Sr4Mg2Bi3P [Cm] / PBEsol / ΔEf: -0.85 eV atom⁻¹
monoclinic SrCuMnSe3 [P21/m], (010) surface, film 3.9 angstroms in thickness / PBEsol+SOC / magnetic moment per atom: 0.67 μ_B/atom
cubic V4SiSe8 [F-43m] / PBEsol+DMFT / largest long-lived d-shell local moment in the paramagnetic state: 0.865 μ_B / largest instantaneous d-shell magnetic moment: 2.005 μ_B / effective mass enhancement: 2.138
K2NaNbO4 [I-4], (100) surface, 14.3 Å film / PBEsol / E_surf: 0.40 J m⁻²